Formula	System	Method	Remark	Result
O vacancy in the interfacial region between an amorphous Al₂O₃ film and the ZnO(11-20) substrate	2.3 Å into the ZnO from interface 1, at a site bonded to 4 Zn	r2SCAN	one site in one model; the same calculation in HSE06 missed its lab check	disproportionation energy U_eff for 2 D^q → D^(q+1) + D^(q−1), q = +1 -0.50 eV
product complex of the gas-phase ligand exchange RuF5 + SiH3N(CH3)2 → Ru(N(CH3)2)F4 + SiH3F	quartet	ωB97X-D3(BJ)	-	entropy difference ΔS vs. free reactants (298 K, 1 bar) -153.9 J/(mol K); r(F–Si) for the extra bond linking the two reactants 2.56 Å; Mayer bond order of the additional F–Si bond between the two reactants 0.12; Hirshfeld group charge Q of the atoms originating from the first reactant -0.45 e; spin density summed over the first reactant's atoms 2.14
amorphous mixed oxide of indium, gallium and zinc in the atomic proportions 5:1:6	In atom (bonded to 5 O; 3.99 Å from the defect) at an O vacancy holding two H (charge 0; as two H on metals; the missing O was bonded to 4 Zn; nearest metals Zn at 1.9 Å, Zn at 1.9 Å, Zn at 1.9 Å, Zn at 2.2 Å and Ga at 3.5 Å)	LAK on r²SCAN geometries	such values missed their lab check, which had only other elements; a learned potential made the glass	¹¹⁵In NQCC (C_Q) 199 MHz
amorphous gallium-zinc oxide (5:1 Ga:Zn)	O atom (of a hydroxyl; neighbours Ga at 1.86 Å (which has 4 O), Ga at 2.04 Å (5 O); H at 1.007 Å; 1.01 Å from the defect) at interstitial H (charge +1; as a hydroxyl; nearest metals Ga at 2.3 Å, Ga at 2.5 Å, Zn at 2.6 Å, Ga at 2.6 Å and Zn at 3.1 Å)	r²SCAN ΔSCF	a learned potential made the glass; without the cell's charged background, about 0.2 eV higher per unit of positive charge	O 1s core-level binding energy shift relative to the O average in the defect-free film 0.91 eV